DFT results

Compound	Space group	Case	Functional	Remark	Result
(010) Ba₆PN₂ surface	No. 12	4.1 Å slab	r2SCAN	-	vacuum work function 1.84 eV
Hf₆TiC₇	No. 166	-	r2SCAN	-	unit-cell parameter a 3.255 Å; lattice parameter c 55.68 Å
wurtzite ZnSe	P63mc	Sc substituting for Zn, 1 in 24	MACE-MPA-0+D3(BJ) (machine-learned potential)	-	substitution energy E_sub -1.46 eV
Y₂IrNi	No. 11	-	HISS+SOC	-	D(E) averaged from about 0.2 eV below to about 0.2 eV above E_F 0.429 states/eV per atom
(010) BaSr₂RhO₅ surface	No. 71	11.9 Å slab	r2SCAN	-	nearest-neighbor distance averaged over all atoms 2.160 Å; slab thickness between the outermost nuclei 11.31 Å; minimum interatomic distance 1.921 Å
Hf₆GaBi₂	No. 189	-	LDA	-	D(E) averaged from about 0.4 eV below to about 0.4 eV above E_F 0.421 states/eV per atom
stannite-type Cu₂ZnGeSe₄	-	Ta_Cu, 1 of 8 replaced	PBEsol	-	substitution energy E_sub 1.69 eV
In4GaAs5	I-4	-	MACE-MPA-0 (machine-learned potential)	-	C44 32.75 GPa; Poisson's ratio (Voigt–Reuss–Hill average) 0.318; calculated Vickers hardness (empirical relation) 3.377 GPa; longitudinal sound speed in the polycrystalline material 3.991 km s⁻¹; v_t (polycrystal) 2.061 km s⁻¹; elastic Debye temperature θ_D 224.9 K
Nb₂Pd₂Pt	No. 63	-	SevenNet-0 (machine-learned potential)	-	Hill shear modulus 23.60 GPa; polycrystalline Young's modulus (Hill) 67.58 GPa; highest Γ-point phonon frequency of the simulation cell 164.2 1/cm; Poisson's ratio (Voigt–Reuss–Hill average) 0.432; longitudinal sound speed in the polycrystalline material 4.064 km s⁻¹; v_t (polycrystal) 1.408 km s⁻¹
HfPtSi	No. 62	Sn_Si, 1 of 8 replaced	PBEsol	-	substitution energy E_sub 1.81 eV
Y₂H₂BrI₃	No. 156	neutral V_I (site 1 of 3), 32-atom simulation cell, with respect to the elemental phases	LDA	doubtful: it includes the strain energy of another functional's geometry	formation energy E_f 3.68 eV
WSi₇GeC₇	No. 8	well-separated dopants	r2SCAN	-	D(E) averaged from about 0.4 eV below to about 0.4 eV above E_F 0.187 states/eV per atom